Computed values

Formula, Symmetry, Case, Theory, Remark, Formation energy [eV]
GaHfS, P4/nmm, "neutral native S interstitial, supercell size: 48 atoms, reference: pure elements", HSE06, doubtful: it includes the strain energy of another functional's geometry, 1.46
Lu5Tl3, P63/mcm, "neutral Tl-on-Lu antisite (8-fold site), 32-atom cell, Tl-rich", HSE06, doubtful: it includes the strain energy of another functional's geometry, 0.64
TaW3Se6Te2, P-6m2, "neutral W vacancy (next to 6 Se), 36-atom cell, from the pure elements", rVV10, -, 3.90
Ba2F2BrI, P4mm, "neutral F vacancy, 24-atom cell, from the pure elements", r2SCAN+D3(BJ)-ATM, -, 6.61
CdMgRb2F6, Fm-3m, "neutral vacant F site, supercell size: 30 atoms, reference: pure elements", r2SCAN+D4, doubtful: it includes the strain energy of another functional's geometry, 5.81
Ta2MgS4, Imm2, "neutral S-on-Mg antisite defect, supercell size: 35 atoms, reference: pure elements", MACE-MPA-0+D3(BJ) (machine-learned potential), -, 2.82
ZrNiSi, Imm2, "neutral C interstitial, 24-atom cell, from the pure elements", MACE-MPA-0 (machine-learned potential), -, 0.77
Nb5Mo7Pt2Al2, Pm, "neutral Mo-on-Al antisite (next to 7 Mo and 5 Nb), 32-atom cell, from the pure elements", r2SCAN+SOC, doubtful: it includes the strain energy of another functional's geometry, 1.00
AuPd14Zr, P4/mmm, "neutral C interstitial defect, supercell size: 32 atoms, reference: pure elements", PET-OMat-S (machine-learned potential), -, 0.47
ZnNi4Sc, F-43m, "neutral Zn-on-Ni antisite defect, supercell size: 24 atoms, reference: pure elements", AM05, doubtful: it includes the strain energy of another functional's geometry, 0.08
AuNa3K2O4, C2/m, "neutral native K interstitial, supercell size: 30 atoms, reference: pure elements", SevenNet-0 (machine-learned potential), -, 0.58
Zr4SiC2, P2_1/m, "neutral vacant Zr site (16-fold site), supercell size: 28 atoms, reference: pure elements", PET-OMat-S (machine-learned potential), -, 3.79
C3Se2Cl4, P2_1/m, "neutral vacant Se site, supercell size: 36 atoms, reference: pure elements", rVV10, -, 1.78
AlGaPSb, P2/m, "neutral P-on-Sb antisite defect, supercell size: 32 atoms, reference: pure elements", MACE-MPA-0 (machine-learned potential), -, -0.78
Rh2Mg2Si, P4/mbm, "neutral C interstitial defect, supercell size: 40 atoms, reference: pure elements", BEEF-vdW, doubtful: it includes the strain energy of another functional's geometry, 1.58
Sn3Zr5Si, P6_3/mcm, "neutral Si-on-Sn antisite defect, supercell size: 36 atoms, reference: pure elements", rMS-RPBEl, doubtful: it includes the strain energy of another functional's geometry, 0.10
W3Nb, Fm-3m, "neutral vacant Nb site, 32-atom supercell, W-rich conditions", r2SCAN, -, 4.26
RbNaMg2P2, P4mm, "neutral P vacancy (site 1 of 2), 24-atom cell, from the pure elements", HSE06, doubtful: it includes the strain energy of another functional's geometry, 3.64
HfRh6Ga, P4/mmm, "neutral O interstitial, 32-atom cell, from the pure elements", MACE-MPA-0 (machine-learned potential), -, -0.61
MnW2B2, P4/mbm, "neutral native B interstitial, supercell size: 30 atoms, reference: pure elements", HSE06, not the ground state; doubtful: it includes the strain energy of another functional's geometry, 3.44
Mg7TiH16, Fm-3m, "neutral Mg vacancy (site 2 of 2), 24-atom cell, from the pure elements", BLYP, doubtful: it includes the strain energy of another functional's geometry, 1.71
ZnIr3W2, P4/mmm, "neutral vacant Ir site (next to 4 Ir, 4 W and 4 Zn), supercell size: 24 atoms, reference: pure elements", PET-OMat-S (machine-learned potential), -, 2.14
PtSbAs, P213, "neutral As-on-Pt antisite, 48-atom cell, from the pure elements", optB88-vdW, doubtful: it includes the strain energy of another functional's geometry, 2.67
Ru2Ca2O7, Imma, "neutral native Ca interstitial, supercell size: 44 atoms, reference: pure elements", N12, doubtful: it includes the strain energy of another functional's geometry, -3.43
Y2SiSe, P4/mmm, "neutral vacant Y site (next to 4 Se and 2 Si), supercell size: 32 atoms, reference: pure elements", TM, doubtful: it includes the strain energy of another functional's geometry, 4.28
potassium hexachlorocadmate, R-3c, "neutral Cd-on-K antisite defect (8-fold site), supercell size: 44 atoms, reference: pure elements", r2SCAN+rVV10, -, 3.91
Zn2Mg2S3Se, Pm, "neutral vacant Mg site (next to 4 S), supercell size: 32 atoms, reference: pure elements", r2SCAN+rVV10, doubtful: it includes the strain energy of another functional's geometry, 6.43
TiMo7, R-3m, "neutral Ti-on-Mo antisite (site 2 of 3), 32-atom cell, Ti-rich", LDA, doubtful: it includes the strain energy of another functional's geometry, -0.50
Al2TiHf, P4/mmm, "neutral H interstitial defect, supercell size: 32 atoms, reference: pure elements", r2SCAN, -, -0.02
Cu3Pd3Pt, R-3, "neutral vacant Pd site, supercell size: 28 atoms, reference: pure elements", r2SCAN, -, 1.28
AlBa2Te4, P2_1/m, "neutral vacant Te site (site 3 of 3), supercell size: 28 atoms, reference: pure elements", vdW-DF3-opt2, doubtful: it includes the strain energy of another functional's geometry, 1.13
EuGa4, I4/mmm, "neutral Ga-on-Eu antisite, 25-atom cell, Ga-rich", HSE06, doubtful: it includes the strain energy of another functional's geometry, 0.56